compound	case	functional	remark	result
surface reaction CO2* → CO* + O* on the Si-terminated IrSi(011) surface (axes b < a < c)	-	harmonic transition-state theory on r2SCAN+rVV10//rev-vdW-DF2	the same calculation in rev-vdW-DF2 missed its lab check on barriers	log10 of the forward rate constant in s⁻¹ (200 °C) 6.0; log10 of the forward rate constant in s⁻¹ (300 °C) 7.3; log10 of the forward rate constant in s⁻¹ (400 °C) 8.2; log10 of the backward rate constant in s⁻¹ (300 °C, per site at unit coverages) 10.9; log10 of the reaction probability per collision from the gas (300 °C) 0.0
splitting of chemisorbed Rh(CO) into a rhodium adatom and adsorbed CO on Rh(211)	-	harmonic transition-state theory on r2SCAN+rVV10//rev-vdW-DF2	the same calculation in rev-vdW-DF2 missed its lab check on barriers; the slab's lower magnetic state isn't used	log10 of the forward rate constant in s⁻¹ (200 °C) 10.4; log10 of the forward rate constant in s⁻¹ (300 °C) 10.9; log10 of the forward rate constant in s⁻¹ (400 °C) 11.2; log10 of the backward rate constant in s⁻¹ (300 °C, per site at unit coverages) 10.4
reaction cyclo[CH2CH2CH2CHCHCH]* → chd* + H* on Al-terminated RuAl(100)	chd: 1,3-cyclohexadiene	harmonic transition-state theory on r2SCAN+rVV10//rev-vdW-DF2	the same calculation in rev-vdW-DF2 missed its lab check on barriers	log10 of the forward rate constant in s⁻¹ (200 °C) 1.2; log10 of the forward rate constant in s⁻¹ (300 °C) 3.2; log10 of the forward rate constant in s⁻¹ (400 °C) 4.7; log10 of the backward rate constant in s⁻¹ (300 °C, per site at unit coverages) 5.5
reaction ZrCpCl2* → ZrCpCl* + Cl* on Si-terminated ZrSi2(021) (axes c < a < b)	-	harmonic transition-state theory on r2SCAN+rVV10//rev-vdW-DF2	the same calculation in rev-vdW-DF2 missed its lab check on barriers	log10 of the forward rate constant in s⁻¹ (200 °C) 3.3; log10 of the forward rate constant in s⁻¹ (300 °C) 4.9; log10 of the forward rate constant in s⁻¹ (400 °C) 6.1; log10 of the backward rate constant in s⁻¹ (300 °C, per site at unit coverages) 5.0
reaction Ru(CH3NC(CH3)NCH2)(Me-amd)(CO)2* → Ru(Me-amd)(CO)2* + CH3NC(CH3)NCH2* on Ru(0001)	Me-amd: N,N'-dimethylacetamidinate	harmonic transition-state theory on r2SCAN+rVV10//rev-vdW-DF2	the same calculation in rev-vdW-DF2 missed its lab check on barriers; the barrier may be far too high, as the path may not begin at the reactant's lowest pose; no saddle, as the path falls straight to the products	log10 of the forward rate constant in s⁻¹ (200 °C) 9.8; log10 of the forward rate constant in s⁻¹ (300 °C) 10.3; log10 of the forward rate constant in s⁻¹ (400 °C) 10.7; log10 of the backward rate constant in s⁻¹ (300 °C, per site at unit coverages) 4.1
H-transfer step from adsorbed CH3C(O)CHCHCHCH to the Ir(111) surface, CH3C(O)CHCHCHCH* → CH3C(O)CHCCHCH* + H*	-	harmonic transition-state theory on r2SCAN+rVV10//rev-vdW-DF2	the same calculation in rev-vdW-DF2 missed its lab check on barriers	log10 of the forward rate constant in s⁻¹ (200 °C) 10.8; log10 of the forward rate constant in s⁻¹ (300 °C) 11.3; log10 of the forward rate constant in s⁻¹ (400 °C) 11.6; log10 of the backward rate constant in s⁻¹ (300 °C, per site at unit coverages) 6.3
SiHN(CH3)2* → N(CH3)2* + SiH* on Si-terminated C54-TiSi2(111)	-	harmonic transition-state theory on optB88-vdW//rev-vdW-DF2	the same calculation in rev-vdW-DF2 missed its lab check on barriers	log10 of the forward rate constant in s⁻¹ (200 °C) 5.2; log10 of the forward rate constant in s⁻¹ (300 °C) 6.3; log10 of the forward rate constant in s⁻¹ (400 °C) 7.2; log10 of the backward rate constant in s⁻¹ (300 °C, per site at unit coverages) 8.4
the reaction MoOCl4* → MoCl4* + O* on Mo(110) precovered with 7.1 CH3 per nm²	1.12 nm² cell	harmonic transition-state theory on rev-vdW-DF2	this method missed its lab check on clean surfaces' barriers; the layer rearranges into a higher form than its reference, and a lower one may exist; the barrier may be too high, as the path starts above the reactants' lowest state; may be too fast, as any rise to the separated fragments isn't counted	log10 of the forward rate constant in s⁻¹ (200 °C) 3.9; log10 of the forward rate constant in s⁻¹ (300 °C) 5.4; log10 of the forward rate constant in s⁻¹ (400 °C) 6.5
reaction Co(tmeda)Cl2* → CoCl2* + tmeda* on Al/Co-terminated CoAl(110)	tmeda: tetramethylethylenediamine	harmonic transition-state theory on r2SCAN+rVV10//rev-vdW-DF2	the same calculation in rev-vdW-DF2 missed its lab check on barriers; the energy of spin polarization is rev-vdW-DF2's; may be off by tenths of an eV, from the treatment of spin; may be too high, as its change with spin is borrowed; only an estimate, as no saddle converged; the slab's lower magnetic state isn't used	log10 of the forward rate constant in s⁻¹ (200 °C) 5.5; log10 of the forward rate constant in s⁻¹ (300 °C) 7.0; log10 of the forward rate constant in s⁻¹ (400 °C) 8.0; log10 of the backward rate constant in s⁻¹ (300 °C, per site at unit coverages) 6.0
the reaction SiH* → H* + Si* on Co/Si-terminated CoSi(100)	-	harmonic transition-state theory on r2SCAN+rVV10//rev-vdW-DF2	the same calculation in rev-vdW-DF2 missed its lab check on barriers; the slab's lower magnetic state isn't used	log10 of the forward rate constant in s⁻¹ (200 °C) 13.0; log10 of the forward rate constant in s⁻¹ (300 °C) 13.1; log10 of the forward rate constant in s⁻¹ (400 °C) 13.1; log10 of the backward rate constant in s⁻¹ (300 °C, per site at unit coverages) 13.0
reaction Al(CH3)3Cl* + TiCpCl2* → Ti(CH3)CpCl2* + Al(CH3)2Cl* on Al-terminated γ-TiAl(110)	-	harmonic transition-state theory on rev-vdW-DF2	this method missed its lab check on barriers; a lower minimum lies just before the saddle; only an estimate, as no saddle converged	log10 of the forward rate constant in s⁻¹ (200 °C, per site at unit coverages) -1.6; log10 of the forward rate constant in s⁻¹ (300 °C, per site at unit coverages) 1.2; log10 of the forward rate constant in s⁻¹ (400 °C, per site at unit coverages) 3.2
the reaction CH3CHC* + O* → CH2CHC* + OH* on Co(0001)	-	harmonic transition-state theory on rev-vdW-DF2	this method missed its lab check on barriers	log10 of the forward rate constant in s⁻¹ (200 °C, per site at unit coverages) 3.0; log10 of the forward rate constant in s⁻¹ (300 °C, per site at unit coverages) 4.7; log10 of the forward rate constant in s⁻¹ (400 °C, per site at unit coverages) 5.9; log10 of the backward rate constant in s⁻¹ (300 °C, per site at unit coverages) 7.0
the reaction SiI3* → SiI2* + I* on Cu(111)	-	harmonic transition-state theory on r2SCAN+rVV10//rev-vdW-DF2	the same calculation in rev-vdW-DF2 missed its lab check on barriers; the path may rise further; only an estimate, as no saddle converged; further bonds break past the saddle	log10 of the forward rate constant in s⁻¹ (200 °C) 12.1; log10 of the forward rate constant in s⁻¹ (300 °C) 12.1; log10 of the forward rate constant in s⁻¹ (400 °C) 12.1; log10 of the backward rate constant in s⁻¹ (300 °C, per site at unit coverages) 7.5
surface decomposition of CH3CHCHC* to CH3CCHC* + H* on the Al termination of θ-CuAl2(001)	-	harmonic transition-state theory on r2SCAN+rVV10//rev-vdW-DF2	the same calculation in rev-vdW-DF2 missed its lab check on barriers	log10 of the forward rate constant in s⁻¹ (200 °C) 0.6; log10 of the forward rate constant in s⁻¹ (300 °C) 2.9; log10 of the forward rate constant in s⁻¹ (400 °C) 4.4
reaction Mo(N(CH3)2)3N* + H* → Mo(N(CH3)2)2N* + HN(CH3)2* on Mo/N-terminated β-Mo2N(001)	-	harmonic transition-state theory on optB88-vdW//rev-vdW-DF2	the same calculation in rev-vdW-DF2 missed its lab check on barriers	log10 of the forward rate constant in s⁻¹ (200 °C, per site at unit coverages) -3.4; log10 of the forward rate constant in s⁻¹ (300 °C, per site at unit coverages) -0.5; log10 of the forward rate constant in s⁻¹ (400 °C, per site at unit coverages) 1.5; log10 of the backward rate constant in s⁻¹ (300 °C, per site at unit coverages) 0.1
Ti(C2H4)Br3* → TiBr3* + C2H4* on Al-terminated Al3Ti(110)	-	harmonic transition-state theory on RPBE//rev-vdW-DF2	-	log10 of the forward rate constant in s⁻¹ (200 °C) 8.6; log10 of the forward rate constant in s⁻¹ (300 °C) 9.4; log10 of the forward rate constant in s⁻¹ (400 °C) 10.0
the reaction CH3Cl* → CH3* + Cl* on Si-terminated Mo3Si(110)	-	harmonic transition-state theory on RPBE//rev-vdW-DF2	-	log10 of the forward rate constant in s⁻¹ (200 °C) 1.6; log10 of the forward rate constant in s⁻¹ (300 °C) 3.5; log10 of the forward rate constant in s⁻¹ (400 °C) 4.8; log10 of the backward rate constant in s⁻¹ (300 °C, per site at unit coverages) -7.8; log10 of the reaction probability per collision from the gas (300 °C) -12.9
reaction W((CH3)3CN)2(N(CH3)2)* → W((CH3)3CN)2* + N(CH3)2* on W(110)	-	harmonic transition-state theory on RPBE//rev-vdW-DF2	-	log10 of the forward rate constant in s⁻¹ (200 °C) -1.8; log10 of the forward rate constant in s⁻¹ (300 °C) 0.7; log10 of the forward rate constant in s⁻¹ (400 °C) 2.5; log10 of the backward rate constant in s⁻¹ (300 °C, per site at unit coverages) -5.1
cleavage of one H atom from adsorbed SiH2 to form SiH* and H* on the Sc/Si termination of ScSi(010) (axes chosen so that c < a < b)	-	harmonic transition-state theory on rev-vdW-DF2	this method missed its lab check on barriers; the program warned about an electronic state; the barrier may be too low, as DFT didn't follow the whole path	log10 of the forward rate constant in s⁻¹ (200 °C) 11.2; log10 of the forward rate constant in s⁻¹ (300 °C) 11.6; log10 of the forward rate constant in s⁻¹ (400 °C) 11.8; log10 of the backward rate constant in s⁻¹ (300 °C, per site at unit coverages) 7.4
the reaction MoF2* + H* → MoF* + HF* on Si-terminated hexagonal MoSi2(10-11)	-	harmonic transition-state theory on RPBE//rev-vdW-DF2	the saddle is only one stage's, and another may be higher; DFT didn't follow the whole path	log10 of the forward rate constant in s⁻¹ (200 °C, per site at unit coverages) 3.6; log10 of the forward rate constant in s⁻¹ (300 °C, per site at unit coverages) 5.5; log10 of the forward rate constant in s⁻¹ (400 °C, per site at unit coverages) 6.8; log10 of the backward rate constant in s⁻¹ (300 °C, per site at unit coverages) 9.2
reaction 2 NH* → NH2* + N* on N-terminated ε-TaN(10-11)	-	harmonic transition-state theory on optB88-vdW//rev-vdW-DF2	the same calculation in rev-vdW-DF2 missed its lab check on barriers; a much lower path may exist	log10 of the forward rate constant in s⁻¹ (200 °C, per site at unit coverages) -9.4; log10 of the forward rate constant in s⁻¹ (300 °C, per site at unit coverages) -5.6; log10 of the forward rate constant in s⁻¹ (400 °C, per site at unit coverages) -3.0; log10 of the backward rate constant in s⁻¹ (300 °C, per site at unit coverages) 0.0
SiBrCH3* → CH3* + SiBr* on Si-terminated TaSi2(10-12)	-	harmonic transition-state theory on optB88-vdW//rev-vdW-DF2	the same calculation in rev-vdW-DF2 missed its lab check on barriers; a lower path, on which other bonds change too, may exist	log10 of the forward rate constant in s⁻¹ (200 °C) -1.2; log10 of the forward rate constant in s⁻¹ (300 °C) 1.2; log10 of the forward rate constant in s⁻¹ (400 °C) 2.9; log10 of the backward rate constant in s⁻¹ (300 °C, per site at unit coverages) -0.4
the reaction SiCl3N(CH3)2* → SiCl2N(CH3)2* + Cl* on Si-terminated PtSi(011) (axes b < a < c)	-	harmonic transition-state theory on RPBE//rev-vdW-DF2	the reactant is unbound in this method, so this means little	log10 of the forward rate constant in s⁻¹ (200 °C) 5.3; log10 of the forward rate constant in s⁻¹ (300 °C) 6.5; log10 of the forward rate constant in s⁻¹ (400 °C) 7.5
surface reaction cyclo[CH(SiH2)CHCHCHCH](ads) → Cp(ads) + SiH2(ads) on Si-terminated MnP-type RhSi(011) (b < a < c setting)	-	harmonic transition-state theory on optB88-vdW//rev-vdW-DF2	the same calculation in rev-vdW-DF2 missed its lab check on barriers	log10 of the forward rate constant in s⁻¹ (200 °C) 6.3; log10 of the forward rate constant in s⁻¹ (300 °C) 7.7; log10 of the forward rate constant in s⁻¹ (400 °C) 8.7; log10 of the backward rate constant in s⁻¹ (300 °C, per site at unit coverages) 10.4